DFT results

Ba2AlTaO6 (barium aluminum tantalate) (space group P4/mmm), -2% biaxial strain parallel to (001) by PBEsol → strain normal to the (001) plane 1.970 %
ordered Hf0.5Zr0.5O2 (space group P-4m2), +3% biaxial strain parallel to (001) by PBEsol → strain normal to the (001) plane -1.042 %
ordered Ni3Ga0.5Al0.5 (space group P4/mmm), -3% biaxial strain parallel to (001) by PBEsol → strain normal to the (001) plane 3.740 %
HfO2 (hafnium(IV) oxide) (space group P42/nmc), -1% biaxial strain parallel to (001) by PBEsol → strain normal to the (001) plane 0.448 %
Ba3HfO9Ti2 (space group P4mm), -1.2% biaxial strain parallel to (001) by PBE → strain normal to the (001) plane 1.983 %
Ga2NiPt (space group P4/mmm), +1.2% biaxial strain parallel to (001) by PBEsol → strain normal to the (001) plane -2.082 %
ordered W0.75Mo0.25O3 (space group P4/mmm), -1% biaxial strain parallel to (001) by PBEsol → strain normal to the (001) plane 0.152 %
ordered Ge0.5Si2.5N4 (space group I-4), +2% biaxial strain parallel to (001) by PBEsol → strain normal to the (001) plane -2.191 %
ordered GaP0.4As0.4Sb0.2 (space group I-4m2), +3.6% biaxial strain parallel to (001) by PBEsol → strain normal to the (001) plane -3.402 %
Cu2NiZn (space group P4/mmm), +1% biaxial strain parallel to (001) by PBEsol → strain normal to the (001) plane -1.213 %
InAlP2 (space group P-4m2), +1% biaxial strain in the (001) plane by PBE → strain normal to the (001) plane -1.045 %
AlGaO6W (space group P-421m), +1% biaxial strain parallel to (001) by PBE → strain normal to the (001) plane -0.576 %
Ir2Cu (space group I4/mcm), -1% biaxial strain in the (001) plane by PBEsol → strain normal to the (001) plane 1.160 %
Ba2CuO5Tl (Tl-1201), +3% biaxial strain parallel to (001) by PBE → strain normal to the (001) plane -3.016 %
HfSiO4 (hafnium(IV) silicate) (space group I-4m2), -0.75% biaxial strain parallel to (001) by LDA → strain normal to the (001) plane 0.729 %
delta′-dititanium nitride, +3% biaxial strain parallel to (001) by PBEsol → strain normal to the (001) plane -1.862 %
ordered CdS0.2Se0.8 (space group R3m), +2% biaxial strain parallel to (001) by PBEsol → strain normal to the (001) plane -1.776 %
Hf2ZrTi2N5 (space group I4/mmm), -0.75% biaxial strain in the (001) plane by PBEsol → strain normal to the (001) plane 0.310 %
AgC2ZnZr (space group I-4m2), -0.8% biaxial strain parallel to (001) by PBE → strain normal to the (001) plane 0.581 %
CuSe (cupric selenide) (space group Cmcm), -1.6% biaxial strain parallel to (001) by PBEsol (remark: doubtful) → strain normal to the (001) plane 0.828 %
Si2Tc2Th (space group I4/mmm), -0.8% biaxial strain parallel to (001) by r2SCAN → strain normal to the (001) plane 1.279 %
ordered Sr0.5Ca0.5CuO2 (space group P4/mmm), +1% biaxial strain parallel to (001) by PBEsol (remark: doubtful) → strain normal to the (001) plane -0.488 %
Ge2Pt3SiTi3 (space group I-4m2), +1.5% biaxial strain parallel to (001) by PBE → strain normal to the (001) plane -1.774 %
N2NbZr (space group P4/mmm), -0.5% biaxial strain parallel to (001) by PBEsol → strain normal to the (001) plane 0.223 %